First-principles data

[r²SCAN+rVV10] Ca3MgPBiI2 (Pm, No. 6): formation energy = -1.41 eV per atom
[HISS] Li3Tl (Fm-3m, No. 225), (111)-plane biaxial strain: +1%, cell clamped out of plane: wavenumber of the lowest-lying optical phonon at the Brillouin zone centre (negative if imaginary) = 177.3 cm-1
[MACE-MPA-0 (machine-learned potential)] HfV3Ru4 (P4/mmm, No. 123): formation energy = -0.33 eV per atom
[DFT-PBEsol] Cu2TlAlOSe3 (P1, No. 1): formation energy = -0.54 eV per atom
[DFT-PBEsol] MgSm3Y2 (P4/mmm, No. 123): magnetic moment per atom = 3.30 μB per atom
[DFT-PBEsol] BaSr3Mg2As4 (Cm), -0.75% uniaxial strain along [001] (remark: without LO-TO splitting): maximum zone-center phonon frequency (no LO-TO splitting) = 275 cm-1
[TM] Bi2O2Te (I4/mmm, No. 139), (001)-plane biaxial strain: +1.6%, cell clamped out of plane: N(E) within ~0.2 eV of E_F = 0.054 states/eV per atom, strain energy E_s = 5.948 meV per atom, mean in-plane normal stress in the tension-positive convention = 3.259 GPa
[DFT-PBEsol] La3LuO6 (P3m1, No. 156), ε = +3.6% along [0001], all other strain components zero: strain energy E_s = 8.486 meV per atom, uniaxial stress (tension positive) = 4.886 GPa
[DFT-r2SCAN] SrSnZnSb2 (Cmc21, No. 36) (remark: doubtful: it relaxed to a cell whose proportions differ from the given one's by over 8%): atomic volume = 29.9 Å³/atom
[DFT-r2SCAN] Rb5K3S4 (Pm, No. 6): reciprocal of the direction-averaged inverse hole effective mass = 1.930 m0
[r²SCAN+D3(BJ)] ZrTaSi2Te2 (Imma): average distance between Zr and its 8 nearest neighbours = 2.818 Å
[MACE-MPA-0 (machine-learned potential)] MgPt2Al (I4/mmm) (remark: without LO-TO splitting): maximum zone-center phonon frequency (no LO-TO splitting) = 317 cm-1